Simulation summary

Task: estimate the r2SCAN+rVV10 result for the band of the twist of SiH2 bonded to Ge and Si (mixed with the rock of SiH3 bonded to Si; wag of SiH2 bonded to Ge and Si; one mode per cell) at the reacting site after the step Si2H6(g) → Si2H5* + H* (at the two atoms of one dimer (bare Si and bare Ge)) on otherwise H-passivated Si(001)-(2×1) surface (2.4 nm² cell) (remark: the product may have lower forms).
Answer: weight of the assigned motion in the band 53 %

Q: What does r2SCAN+rVV10 give for the band of the twist of CH2 bonded to two C (mixed with the wag of CH2 bonded to C and Si; one mode per cell) at the reacting site after the step O-H* + Si(nPr)(OMe)3 → O-Si(nPr)(OMe)2* + MeOH on α-cristobalite SiO2(101) surface with 4.9 single silanol groups per nm² (1.6 nm² cell) (remark: the product may have lower forms)?
A: The weight of the assigned motion in the band is 59 %.